DFT results

According to r²SCAN, a N–vacancy defect pair (N_Si–V_Si) in silicon (charge +1, C3v symmetry) has an average distance between the defect N and its 3 neighbouring Si atoms in a supercell of 64 lattice sites sampled at a single k-point of 1.839 angstrom and a net spin magnetic moment of 0 Bohr magnetons. According to r²SCAN, a N–S defect pair (N_C–S_C) in 4H-silicon carbide in P6_3mc, No. 186 (4H polytype, charge +1, Cs symmetry) has an average distance between the defect N and its 3 neighbouring Si atoms in a supercell of 96 lattice sites sampled at a single k-point of 1.850 angstrom and a net spin magnetic moment of 0 Bohr magnetons.